Computed values

Compound; Space group; System; Functional; Result; measured
NiFeVO5; C2/c; -; r²SCAN+U; calculated density 4.25 g/cm^3; -
VNiP; P-62m; -; DFT-r2SCAN; "calculated density 6.67 g/cm^3; decomposition energy ΔE_d (compound minus competing phases) 6 meV/atom; electronic density of states at the Fermi level N(E_F) 0.49 per eV per atom"; -
Na2Rh2F13; P1; -; DFT-r2SCAN; "calculated density 3.31 g/cm^3; decomposition energy ΔE_d (compound minus competing phases) 30 meV/atom; energy of cohesion 3.29 eV/atom; electronic density of states at the Fermi level N(E_F) 0.44 per eV per atom"; -
LaNiP; I4_1md; -; DFT-r2SCAN; "calculated density 6.63 g/cm^3; energy of cohesion 5.26 eV/atom; electronic density of states at the Fermi level N(E_F) 0.48 per eV per atom"; -
Li4BeP2; Pmm2; -; LAK; calculated density 1.78 g/cm^3; -
Ra3PbO; Pm-3m; -; DFT-r2SCAN; "calculated density 8.18 g/cm^3; decomposition energy ΔE_d (compound minus competing phases) -34 meV/atom; energy of cohesion 3.42 eV/atom; electronic density of states at the Fermi level N(E_F) 0.02 per eV per atom"; -
V5OsGe2; P-4m2; -; DFT-r2SCAN; "calculated density 9.26 g/cm^3; energy of cohesion 5.35 eV/atom; electronic density of states at the Fermi level N(E_F) 0.48 per eV per atom"; -
AlB2-type titanium diboride; P6/mmm; no spin; DFT-r2SCAN; "calculated density 4.52 g/cm^3; energy of cohesion 6.80 eV/atom; electronic density of states at the Fermi level N(E_F) 0.12 per eV per atom"; TiB2 (P6/mmm): density 4.48 g/cm³ (bulk ceramic), cohesive energy 6.426 eV per atom
RbLuO2; R-3m; -; r²SCAN+rVV10; "calculated density 7.53 g/cm^3; decomposition energy ΔE_d (compound minus competing phases) -128 meV/atom; energy of cohesion 5.76 eV/atom"; density 7.6 g/cm³
Ni4MnCl10; C2/m; -; r²SCAN+U; "calculated density 3.28 g/cm^3; decomposition energy ΔE_d (compound minus competing phases) 6 meV/atom"; -
LiSnN; P63mc; -; vdW-DF-cx; "calculated density 5.03 g/cm^3; decomposition energy ΔE_d (compound minus competing phases) 44 meV/atom"; -
NiWN2; P6_3/mmc; no spin; DFT-r2SCAN; "calculated density 12.04 g/cm^3; energy of cohesion 5.77 eV/atom; electronic density of states at the Fermi level N(E_F) 0.221 per eV per atom"; -
lanthanum orthoferrite (LaFeO3); -; -; DFT-PBE; "calculated density 6.51 g/cm^3; decomposition energy ΔE_d (compound minus competing phases) -21 meV/atom; energy of cohesion 6.10 eV/atom"; density 6.631 g/cm³ (perovskite, from unit-cell volume)
NaLiTa2O6; R3; -; DFT-r2SCAN; "calculated density 7.16 g/cm^3; decomposition energy ΔE_d (compound minus competing phases) 20 meV/atom; energy of cohesion 6.46 eV/atom"; -
Ca2Tb3Si3; P6_3/mcm; -; DFT-r2SCAN; "calculated density 5.21 g/cm^3; decomposition energy ΔE_d (compound minus competing phases) 33 meV/atom; electronic density of states at the Fermi level N(E_F) 0.13 per eV per atom"; -
NpGa6; P4/nbm; -; DFT-PBE; "calculated density 8.02 g/cm^3; decomposition energy ΔE_d (compound minus competing phases) 47 meV/atom; energy of cohesion 3.09 eV/atom; electronic density of states at the Fermi level N(E_F) 1.18 per eV per atom"; -
cesium platinide (Cs2Pt); P6_3/mmc; -; DFT-PBE; "calculated density 6.33 g/cm^3; decomposition energy ΔE_d (compound minus competing phases) 58 meV/atom; energy of cohesion 2.31 eV/atom"; -
GdNi8BeSi4; I4/mcm; -; DFT-r2SCAN; "calculated density 7.53 g/cm^3; energy of cohesion 5.17 eV/atom; electronic density of states at the Fermi level N(E_F) 0.63 per eV per atom"; -
Rb2PbCr2O8; R-3m; -; DFT-r2SCAN; "calculated density 4.85 g/cm^3; decomposition energy ΔE_d (compound minus competing phases) -7 meV/atom; energy of cohesion 4.60 eV/atom"; -
VO2; Pbca; -; r²SCAN+U; calculated density 4.47 g/cm^3; VO2 (P21/c): density 4.68 g/cm³
Li5SbS; I4_1md; -; r²SCAN+rVV10; "calculated density 2.65 g/cm^3; decomposition energy ΔE_d (compound minus competing phases) 94 meV/atom; energy of cohesion 2.97 eV/atom"; -
iron(II) titanate (FeTiO3); R3c; -; r²SCAN+rVV10; "calculated density 4.93 g/cm^3; decomposition energy ΔE_d (compound minus competing phases) 40 meV/atom; energy of cohesion 6.25 eV/atom"; density 4.9 g/cm³ (wangdaodeite (LiNbO3 type))
BaPt; Fm-3m; -; DFT-PBE; "calculated density 8.31 g/cm^3; energy of cohesion 4.36 eV/atom"; -
MgMn2(BO3)2; P21212; -; DFT-r2SCAN; "calculated density 3.81 g/cm^3; decomposition energy ΔE_d (compound minus competing phases) 9 meV/atom; energy of cohesion 5.87 eV/atom"; -
CsAuF4; Pm-3m; -; DFT-r2SCAN; "calculated density 3.58 g/cm^3; energy of cohesion 3.19 eV/atom"; -
RbCr2F6; F222; -; r²SCAN+U; calculated density 3.18 g/cm^3; -
tetragonal Rb2TeI6; P4/mnc; -; r²SCAN+rVV10; "calculated density 4.59 g/cm^3; decomposition energy ΔE_d (compound minus competing phases) -55 meV/atom; energy of cohesion 2.32 eV/atom"; -
Rb2Ba2V3F12; R-3m; -; r²SCAN+U; "calculated density 4.90 g/cm^3; decomposition energy ΔE_d (compound minus competing phases) 17 meV/atom"; -
Pd8B; P-3m1; -; DFT-r2SCAN; "calculated density 11.14 g/cm^3; decomposition energy ΔE_d (compound minus competing phases) 37 meV/atom; energy of cohesion 4.45 eV/atom; electronic density of states at the Fermi level N(E_F) 1.05 per eV per atom"; -
La3MoSb5; P63/mcm; no spin; r²SCAN+rVV10; "calculated density 7.61 g/cm^3; energy of cohesion 4.55 eV/atom; electronic density of states at the Fermi level N(E_F) 1.257 per eV per atom"; -
SbAsTe3; R3m; -; r²SCAN+D4; "calculated density 6.26 g/cm^3; decomposition energy ΔE_d (compound minus competing phases) 16 meV/atom"; -
La2ReN3; Immm; -; DFT-r2SCAN; "calculated density 8.90 g/cm^3; electronic density of states at the Fermi level N(E_F) 0.54 per eV per atom"; -